Simulation summary

Within DFT-r2SCAN, Cu2CdGeS4 (I-42m) is found to have an electronic dielectric constant of 8.14, an ionic contribution to the dielectric constant of 2.70, a n of 2.85, a linear birefringence of 0.112, a R (below E_g) of 0.231 and an electronic dipole polarizability of 26.6 Å³ per formula unit.
Within DFT-HSE06, Al2InBiS6 (C2/c, monoclinic) is found to have an electronic dielectric constant of 6.53, a n of 2.56, a linear birefringence of 0.117, a R (below E_g) of 0.191 and an electronic dipole polarizability of 35.7 Å³ per formula unit.
VLaCa2N4 (Pmn2_1, orthorhombic) was studied in DFT-HSE06, where its electronic dielectric constant equals 5.40, its n equals 2.32, its linear birefringence equals 0.153, its R (below E_g) equals 0.159 and its electronic dipole polarizability equals 18.8 Å³ per formula unit.
Within r2SCAN+U and HSE06, CrPO4 (Imma, orthorhombic) is found to have an electronic dielectric constant of 3.16, an ionic contribution to the dielectric constant of 3.04, a n of 1.78, a linear birefringence of 0.081, a R (below E_g) of 0.078 and an electronic dipole polarizability of 7.11 Å³ per formula unit.